First-principles data

| Compound | Space group | System | Functional | Remark | Result |
|---|---|---|---|---|---|
| Al3PAsSb | Imm2 | - | HSE | - | calculated minimum direct band gap 1.854 eV |
| TiW | P4/nmm | - | r²SCAN | - | length of lattice vector a 3.166 angstrom; unit-cell parameter c 6.514 angstrom; volumetric mass density 11.79 g/cm³; ⟨dNN⟩ 2.725 angstrom |
| LuCo2 | I41/amd | - | HSE | - | density of states N(E) averaged over approximately EF ± 0.4 eV 0.440 states/eV per atom; spin polarization near EF -48.48 %; maximum local spin moment 1.600 Bohr magnetons |
| Al2BrCuS3 | Cm | - | GGA-PBEsol | - | formation energy -0.9 eV/atom |
| In2GaAlP3Sb | Cm | - | GGA-PBEsol | - | longitudinal sound velocity vl (polycrystalline) 4.951 km s⁻¹; transverse acoustic velocity vT in polycrystalline form 2.729 km s⁻¹; Debye temperature derived from elastic moduli 310.8 K |
| NiV | Pm-3m | - | HSE | - | magnetic moment per atom 1.5 Bohr magnetons per atom |
| AlAs5In4 | R3m | - | PET-OMAD-S (machine-learned potential) | - | GH 26.04 GPa; isotropic Young's modulus in the Voigt–Reuss–Hill (VRH) scheme 67.47 GPa; C11 95.21 GPa; C12 36.78 GPa; C13 31.74 GPa; C33 103.2 GPa |
| CaO2Sr | P4/mmm | at 6 GPa | PET-OMAD-S (machine-learned potential) | without LO-TO splitting | highest Γ-point phonon frequency 396 cm-1 |